Simulation summary

r2SCAN with the gap of HSE06, with independent particles run on Sc3Hf6Ir6PdPt2Bi3Sb6 (space group Imm2), gap: HSE06, wavelength: 365, period: 100, width: 28, height: 150 finished: thin-film refractive index (n) at λ = 365 nm = 4.01, optical constant k of the film at 365 nm = 2.49
DFT-r2SCAN run on MgMnB24C4(101) (space group Imm2) (remark: may be polar) finished: surface energy σ = 2.48 J m-2
DFT-r2SCAN run on Ta3Re2B2(131) (space group Cmmm) finished: vacuum work function = 4.30 eV
r2SCAN+rVV10 run on ScAlBr4Cl2 (space group C2), temperature: 300 finished: largest eigenvalue of κ_lat (r2SCAN, phonon BTE, T = 300 K) = 3.08 W/m-K, average LTC at 300 K excluding isotope scattering, from r2SCAN Boltzmann transport calculations = 2.08 W/m-K, four-phonon contribution to the total scattering rate of heat-carrying phonons at 300 K (BTE, r2SCAN) = 10.8 %, MFP below which phonons contribute 50% of κ_lat at 300 K (r²SCAN, BTE) = 25.0 nm, κ_L along a at 300 K (BTE, r2SCAN) = 3.08 W/m-K, b-axis lattice thermal conductivity at 300 K from the Boltzmann transport equation with r2SCAN = 2.51 W/m-K
DD-RSH-CAM with spin-orbit coupling run on LiBe2GaSe4 (space group Pc) finished: calculated smallest vertical gap relative to the band gap E_g, both from DD-RSH-CAM = 0.03 eV
DFT-PBEsol run on Sc4AsSe3(10-10) (space group P-3m1) finished: vacuum work function = 3.63 eV
a learned potential, on a structure that the potential relaxed and DFT didn't run on MgGa2As2Se4 (space group R-3m) finished: MLIP-relaxed volume (no DFT relaxation) = 23.49 Å3/atom, formation energy from a machine-learning potential on its own relaxed structure without DFT relaxation = -0.723 eV per atom, MLIP energy above competing phases (MLIP-relaxed structure, no DFT relaxation) = 37 meV/atom
DFT-r2SCAN run on ordered KIn0.75Al0.25P (space group Pm) finished: bulk modulus K = 31 GPa
DFT-r2SCAN run on BaNiO3(011) (space group Pnma), spin-unpolarized finished: VBM depth below vacuum = 3.88 eV
HSEsol run on Li2Ti3Pd2AuIn3 (space group Imm2) finished: magnetic moment = 0.00 μB per atom
Boltzmann equation in the hybrid HSE06 run on Si5C6 (space group R-3c), temperature: 300 finished: orientationally averaged κ_ph at T = 300 K from the BTE with HSE06 force constants = 156.22 W/m-K, smallest eigenvalue of κ_lat (HSE06, phonon BTE, T = 300 K) = 154.10 W/m-K, max-to-min anisotropy ratio of the phonon thermal conductivity at 300 K from HSE06 BTE calculations = 1.02, HSE06-BTE average phonon linewidth normalized by frequency at 300 K = 0.17 %, coherence fraction κ_C/κ_L at 300 K (HSE06, BTE) = 0.59 %
DFT-r2SCAN run on Sc7O2N5 (space group R-3m) finished: magnetic moment = 0.00 μB per atom
DFT-r2SCAN run on hexagonal WO3 (space group P63/mcm) finished: shear modulus μ = 77 GPa, Young modulus = 196 GPa
DFT-r2SCAN run on Mg4SnAs2Se3 (space group I-4m2), (118) surface finished: surface energy σ = 0.63 J m-2
r2SCAN+rVV10 run on RbAuH3(213) (space group I4/mmm) finished: surface energy σ = 0.37 J m-2
DFT-PBEsol run on Y2Au6Cd (space group I4/mmm) finished: bulk modulus K = 118 GPa
Boltzmann equation in r2SCAN run on Lu2CrO6 (space group P42/nnm), temperature: 300 finished: direction-averaged lattice contribution to the thermal conductivity at 300 K from Boltzmann transport theory at the r2SCAN level = 4.16 W/m-K, lowest directional κ_L at 300 K (r2SCAN) = 2.23 W/m-K, r2SCAN anisotropy ratio (max/min) of the lattice thermal conductivity κ_L at 300 K = 2.3, mode-averaged phonon linewidth normalized by frequency at 300 K with the r2SCAN meta-GGA = 3.3 %, off-diagonal fraction κ_OD/κ_L at 300 K (BTE, r2SCAN) = 12.56 %
DFT-PBEsol run on BaTb2PdO5 (space group Pnma) (remark: 4f levels left out) finished: calculated E_g = 1.72 eV
DFT-r2SCAN run on VCr3N (space group P4/nmm) finished: magnetic moment = 0.00 μB per atom
DFT-r2SCAN run on V7SbO20 (space group P1) finished: clamped-ion dielectric permittivity ε(∞) = 5.56
DFT-r2SCAN run on Pd5Si3 (space group Pbam) finished: transport spin polarization (negative if minority spins dominate) = 0.00 %, smallest principal plasma frequency = 4.20 eV, intraband plasma frequency maximised over crystal directions = 4.37 eV, bulk resistivity times mean free path, ρ_0λ = 15.1 10⁻¹⁶ Ω m², ρλ figure of merit along the optimum axis = 14.4 10⁻¹⁶ Ω m², resistivity × electron MFP, worst axis = 15.8 10⁻¹⁶ Ω m²
Boltzmann equation in r2SCAN+rVV10 run on CsRb2TlNd4Te8 (space group C2/m), temperature: 300 finished: direction-averaged lattice contribution to the thermal conductivity at 300 K from Boltzmann transport theory at the r2SCAN level = 0.67 W/m-K, worst-direction phonon thermal conductivity k_ph at 300 K (Boltzmann transport, r2SCAN) = 0.55 W/m-K, highest-to-lowest directional ratio of lattice thermal conductivity κ_l at 300 K obtained by solving the BTE with r2SCAN force constants = 1.39, r2SCAN+vdW average phonon linewidth-to-frequency ratio at 300 K = 4.9 %, off-diagonal fraction κ_OD/κ_L at 300 K (BTE, r2SCAN) = 27.83 %
MPB, on r2SCAN+rVV10 with the gap of HSE06 run on 2H-WSeS finished: smallest centre-to-centre separation of a waveguide pair at λ = 1550 nm = 918 nm
DFT-r2SCAN run on Fe2CoPt (space group Fm-3m) finished: magnetic moment = 2.22 μB per atom